Calculated properties

compound  functional  remark  Δ_rH(298 K) [kJ/mol]  molar Gibbs energy change on reaction at 100 °C and a pressure of 1 bar [kJ/mol]  molar Gibbs energy change on reaction at 200 °C and a pressure of 1 bar [kJ/mol]  molar Gibbs energy change on reaction at 300 °C and a pressure of 1 bar [kJ/mol]  molar Gibbs energy change on reaction at 400 °C and a pressure of 1 bar [kJ/mol]
exchange reaction VOCl3(g) + Si2H6(g) → VH(O)Cl2(g) + SiH3SiH2Cl(g)  ωB97M-V//ωB97X-D3(BJ)  not checked against measurements  33.4  22.1  19.3  16.5  13.7